Computed values

HSE06 run on Ga7AlAs8 (F-43m), La on Ga's site, an ordered alloy, on the 4a site with 4 As neighbours at a mean 2.46 Å finished: distance from the La atom to its nearest neighbour, As (charge 0) = 2.77 Å, displacement of the La atom from the lattice site (charge 0) = 1.10 Å
r2SCAN run on amorphous InGaZnO_x (In/Ga/Zn molar ratio 10/1/1), In atom (bonded to 6 O and 1 H; to 6 O without the defect; 1.92 Å from the defect) at interstitial H (charge -1; as H on metal; nearest metals Zn at 1.8 Å, In at 1.9 Å, In at 2.9 Å, In at 3.3 Å and In at 3.4 Å) (remark: such values missed their lab check, which had only other elements; a learned potential made the glass; the structure isn't a minimum in HSE06; usually not the lowest form at this charge) finished: quadrupole coupling C_Q of ¹¹⁵In = 176 MHz, field-gradient asymmetry η = 0.83
optB88-vdW//rev-vdW-DF2 run on HCOOH on Rh(211) in the presence of preadsorbed acac (1.7 ligands/nm²), 1.78 nm² cell, acac: acetylacetonate (remark: the same calculation in rev-vdW-DF2 missed its lab check on clean surfaces) finished: adsorption energy (negative if bound) = -1.01 eV
HSE06-D3(BJ)//r2SCAN+rVV10 run on monoclinic HfO₂(1̄11) ALD starting surface with 2.3 terminal hydroxyls and 2.3 bridging hydroxyls (OH) per nm², reaction O-H* + FeCp2 → O-Fe(C5H5)* + CpH (first ligand exchange), 1.31 nm² surface cell (remark: r2SCAN+rVV10 missed its lab check on barriers; a spin crossing wasn't calculated; its electronic state is in doubt; the path was followed in a higher electronic state) finished: activation barrier (largest rise from a minimum to a saddle) = 1.90 eV, transition-state energy (relative to the separated reactants) = 0.97 eV, reverse barrier (largest rise from a minimum to a saddle) = 0.53 eV, overall barrier (largest rise from any state to a later one, desorption included) = 1.90 eV
PBEsol on rescaled r2SCAN geometries run on elemental tantalum (Im3̄m), freestanding NW (wire axis ∥ [111], D = 1.97 nm), 48-atom repeat unit (remark: this method missed its lab check on elements' work functions) finished: work function = 4.52 eV
r2SCAN run on La,W-codoped polar orthorhombic Hf₀.₅Zr₀.₅O₂ (Pca2₁) with 6.25% La and 3.12% W on the cation sites, at zero stress, single quasirandom Zr₁₅Hf₁₄La₂WO₆₄ supercell without domain walls, tensor axes: 1 long axis, 3 along P (P = 0 in fluorite) (remark: not checked against measurements) finished: piezoelectric constant e33 = -1.76 C/m², piezoelectric constant e31 = -2.87 C/m², piezoelectric constant e32 = -1.94 C/m², piezoelectric constant e15 = -0.43 C/m², piezoelectric constant e24 = 0.56 C/m²
RPBE on r2SCAN geometries run on added La atom in a-Ti₄₇N₃₃O₂₀, relaxation started from the biggest holes in the network, averaged over sites (remark: not checked against measurements; a learned potential made the glass; the glass settled further at some sites) finished: solution energy (against bulk La) = -0.66 eV
r2SCAN run on zinc-blende GaP (F-43m), Ta on Ga's site, in its lowest form at each charge (remark: not checked against measurements) finished: isotropic principal value of the elastic dipole (positive if it expands the crystal) (charge 0) = 3.9 eV
PBEsol ΔSCF on r2SCAN+rVV10 geometries run on NH₂/H-terminated AlN(101̄0) (one NH₂ on each top-layer Al, one H on each top-layer N), Hf atom (bonded to 4 N, and to N of the surface) of intact adsorbed Hf(NMe2)4, adsorbed at a surface density of 1.08 × 10¹⁴ per cm² (remark: not checked against measurements; less sure for a transition metal in a compound) finished: core-level Hf 4f7/2 binding-energy shift (relative to Hf bonded to 4 N in gaseous Hf(NMe2)4) = -1.32 eV
RPBE on rescaled rev-vdW-DF2 geometries run on subsurface interstitial P under the Nb(110) surface, 1.6 P atoms/nm², most stable site 2.15 to 4.3 Å deep (remark: the same calculation in rev-vdW-DF2 missed its lab check on pure metals) finished: absorption energy (P taken from gaseous PH3 minus 3/2 H2, negative if exothermic) = 0.10 eV, energy relative to P on the surface = 2.00 eV
transition-state theory with Eckart tunneling on ωB97M-V//ωB97X-D3(BJ) (ωB97X-V for some structures) run on protolysis of Ni(acac)2 by HI in the gas phase, giving Ni(acac)I and Hacac, Hacac: acetylacetone (enol), acac: acetylacetonate (remark: this method missed its lab check on rates; a ground state's spin is unsure; overstated, as the saddle lies below the reactants) finished: log10 of the reaction probability per collision (100 °C, high-pressure limit) = -2.4, log10 of the reaction probability per collision (200 °C, high-pressure limit) = -2.7, log10 of the reaction probability per collision (300 °C, high-pressure limit) = -2.9, log10 of the reaction probability per collision (400 °C, high-pressure limit) = -3.0
harmonic transition-state theory on optB88-vdW//rev-vdW-DF2 run on Si₂Cl₆* → 2 SiCl₃* on Br-precovered, Si-terminated NbSi₂(101̄2) (5.2 Br nm⁻²), surface cell area 1.53 nm² (remark: the same calculation in rev-vdW-DF2 missed its lab check on clean surfaces' barriers; the barrier may be too low, as DFT didn't follow the whole path; may be too fast, as any rise to the separated fragments isn't counted) finished: log10 of the reaction probability per collision from the gas (300 °C, if the layer doesn't block it) = -11.8
r2SCAN+rVV10 run on La,Nb-codoped polar orthorhombic HfO₂ (Pca2₁) with 6.25% La and 6.25% Nb on the cation sites, ε = 0% (biaxial), (001) film, Hf₂₈La₂Nb₂O₆₄ SQS supercell, uniform P reversal, spacer and polar layers trading places finished: mean travel of the anions relative to the cations = 0.561 Å, effective charge of an anion over its travel = -1.96 e
transition-state theory with Eckart tunneling on PBE0-D3(BJ)//ωB97X-D3(BJ) run on gas-phase reaction Co(acac)2 + NH₂ → Co(CH₃C(O)CHC(CH₂)O)(acac) + NH₃, acac: acetylacetonate (remark: not checked against measurements) finished: log10 of the rate constant in cm³ molecule⁻¹ s⁻¹ (100 °C, high-pressure limit) = -14.1, log10 of the rate constant in cm³ molecule⁻¹ s⁻¹ (200 °C, high-pressure limit) = -13.9, log10 of the rate constant in cm³ molecule⁻¹ s⁻¹ (300 °C, high-pressure limit) = -13.7, log10 of the rate constant in cm³ molecule⁻¹ s⁻¹ (400 °C, high-pressure limit) = -13.5
DD-RSH-CAM run on bromellite (beryllium monoxide), Fe_Be center (remark: this method missed its lab check on levels) finished: emission width at 300 K (electron capture at charge +1) = 0.87 eV
harmonic transition-state theory on RPBE//rev-vdW-DF2 run on the reaction Al(EtCp)(CH3)* → Al(CH3)* + (EtCp)* on Al/Ru-terminated RuAl(110) finished: log10 of the backward rate constant in s⁻¹ (300 °C, per site at unit coverages) = 6.7
TASK run on N vacancy close to the Si(001)/Si₃N₄ interface, distance from interface 1 into the amorphous Si₃N₄: 0.3 Å (remark: one site in one model; one charge is only metastable; the defect moves or rebonds away from this site; the same calculation in HSE06 missed its lab check) finished: transition level above valence band of Si (+1/-1) = 2.18 eV
ωB97M-V/SMD//B3LYP-D4 run on Si-O bond breaking by HF(aq) in SiGe modeled as a SiH₂(GeH₃)-OH cluster, 1 M etchant, 3 more waters treated explicitly, associative channel (remark: this method missed its lab check) finished: Gibbs energy of the reactant complex relative to the separated reactants (25 °C) = 22.7 kJ/mol, Gibbs energy of the first intermediate relative to the separated reactants (adduct, 25 °C) = 58.0 kJ/mol, Gibbs energy of the second intermediate relative to the separated reactants (adduct, 25 °C) = 6.8 kJ/mol, Gibbs energy of the product complex relative to the separated reactants (25 °C) = 8.6 kJ/mol
CCSD(T)//ωB97X-D3(BJ) run on gas-phase dissociative ionization e⁻ + GaCl(NEt2) → Ga(NEt2) + Cl⁺ + 2 e⁻ (remark: not checked against measurements) finished: thermochemical threshold energy at 0 K = 15.34 eV
rev-vdW-DF2//r2SCAN+rVV10 run on H/Ge(001)-(2×1), H-covered everywhere but the reaction site, reaction InCl3(g) → InCl2* + Cl* (dissociative adsorption) at the two atoms of one dimer (bare Ge and bare Ge), 2.56 nm² surface cell (remark: not checked against measurements) finished: reaction energy (from the separated reactants to the product) = -2.03 eV
PBEsol run on Al adatom on Ir(110) finished: distance to the nearest Ir atom (at the easiest hop's saddle) = 2.36 Å, height above the clean surface's outermost atom (at the easiest hop's saddle) = 1.24 Å, Bader charge (at the easiest hop's saddle) = 1.54 e, magnitude of its Hirshfeld spin moment (at the easiest hop's saddle) = 0.00 μB
HSE06 ΔSCF on r2SCAN+rVV10 geometries run on InGaZnO₄ (amorphous, 6.9 surface OH per nm²), C atom (bonded to 3 H and N; one of 6 alike) of intact adsorbed Ga(NMe2)3, adsorbed at a surface density of 0.86 × 10¹⁴ per cm² (remark: its lab check passed, but had no case like this; one small patch, and a learned potential made the glass; the surface is metastable, as it has a lower form; a bond of the surface opens) finished: core-level C 1s binding energy (from the vacuum level of the adsorbate-free surface, calibrated to one measured line) = 290.72 eV
HSE06-D3(BJ)//r2SCAN+rVV10 run on amorphous SiO₂ with 1.4 × 10¹⁴ free OH groups/cm², etch step (*O)3Si(OH) + HF(g) + HF(g) → (*O)2SiF(OH) + *OH + HF(g) (HF breaking the Si-O back bond, with a second HF as the proton's relay), Si site with initial Si-O bond lengths of 1.62, 1.63, 1.65 and 1.66 Å, cleavage of the 1.66 Å bond, 1.45 nm² surface cell (remark: r2SCAN+rVV10 missed its lab check on barriers; a higher saddle may lie on the way; one patch of a glass that a learned potential made; one site of one small amorphous model; the barrier may be largely the molecule's release from another site; the surface is metastable, as it has a lower form) finished: activation barrier (from the adsorbed state) = 1.05 eV
r2SCAN+rVV10 run on a 4-atom Fe cluster on bare ZrN(100), lowest form found, unreacted with the surface (remark: this method missed its lab check; its magnetic state differs between methods) finished: binding energy per atom against isolated adatoms (positive if bound) = 0.44 eV, energy to detach one atom as an isolated adatom = 1.19 eV, energy per atom relative to the bulk metal = 1.32 eV, binding energy per atom against free atoms (positive if bound) = 3.56 eV, energy to split into adsorbed clusters of 2 and 2 atoms = 1.51 eV